DFT results

* ferroelectric Pca2_1 Hf₀.₅Zr₀.₅O₂(001) film sandwiched between W(110) electrodes under short-circuit conditions, 8 cation planes thick, ordered alloy, bcc W strained to fit the film, abrupt single-domain model, polarization counted from cubic fluorite, with 1/2 O added and 1/2 H added for each outermost cation at its top interface, polarized away from the top interface: r²SCAN+rVV10 (remark: not checked against measurements) mid-film out-of-plane polarization as a fraction of the bulk value 107 %